Computed values

compound  space group  theory  magnetic moment [Bohr magnetons per atom]
BiCdO2Cl  P21/m  HSE06+D3  0.00
tetragonal Mn₂CoZn₂  I4/mmm  r2SCAN  0.00
monoclinic BaPbBr₄  C2/c  r2SCAN+rVV10  0.00
tetragonal K₄PtAu₂  I-42d  r2SCAN  0.00